Computed values

Crystal	Space group	Case	Functional	Result	experiment
CsPtPb4	I4/mcm	-	r²SCAN	density 9.03 g/cm3; formation energy with respect to competing phases 15 meV per atom; cohesive energy Ec 3.22 eV atom⁻¹; density of states at the Fermi level 0.57 per eV per atom	-
sodium nickel indium fluoride NaNiInF₆	P321, trigonal	-	r2SCAN+U	density 4.38 g/cm3; formation energy with respect to competing phases 14 meV per atom	-
Fe10Co2P5	C2/m	-	r²SCAN	density 7.09 g/cm3; formation energy with respect to competing phases 126 meV per atom; cohesive energy Ec 4.50 eV atom⁻¹; density of states at the Fermi level 0.58 per eV per atom	-
WC-type tantalum nitride	-	ISPIN = 1	r²SCAN	density 15.03 g/cm3; cohesive energy Ec 7.71 eV atom⁻¹; density of states at the Fermi level 0.03 per eV per atom	TaN (hexagonal, P-62m): cohesive energy = 7.8 eV per atom (atomization enthalpy at 298 K, thermochemical cycle); TaN (phase not stated): density = 14.4 g/cm³
PdS2O7	P21	-	r2SCAN+rVV10	density 3.45 g/cm3; formation energy with respect to competing phases 12 meV per atom; cohesive energy Ec 4.18 eV atom⁻¹	-
ReOF₂	Cc, monoclinic	-	r²SCAN	density 7.43 g/cm3; formation energy with respect to competing phases 102 meV per atom; cohesive energy Ec 4.97 eV atom⁻¹	-
potassium iron chromium oxide K₂Fe₂Cr₃O₉	P2, monoclinic	-	r2SCAN+U	density 3.94 g/cm3; formation energy with respect to competing phases 34 meV per atom; density of states at the Fermi level 0.09 per eV per atom	-
scandium titanium nitride ScTiN₂	Fd3̄m, cubic	-	r²SCAN	density 4.87 g/cm3; formation energy with respect to competing phases -2 meV per atom; cohesive energy Ec 6.64 eV atom⁻¹; density of states at the Fermi level 0.30 per eV per atom	-
lanthanum chromium iridium oxide LaCrIrO₆	P312, trigonal	-	r²SCAN	density 6.76 g/cm3; formation energy with respect to competing phases 83 meV per atom; cohesive energy Ec 5.63 eV atom⁻¹	-
CuInTeS	I2₁2₁2₁, orthorhombic	-	r2SCAN+rVV10	density 5.58 g/cm3; formation energy with respect to competing phases 47 meV per atom; cohesive energy Ec 3.53 eV atom⁻¹	-
KXeTeF₇	Cmcm, orthorhombic	-	r²SCAN	density 3.33 g/cm3; cohesive energy Ec 3.04 eV atom⁻¹	-
EuHfN2	Fd-3m	-	r²SCAN	density 10.92 g/cm3; formation energy with respect to competing phases 30 meV per atom; cohesive energy Ec 6.26 eV atom⁻¹; density of states at the Fermi level 0.52 per eV per atom	-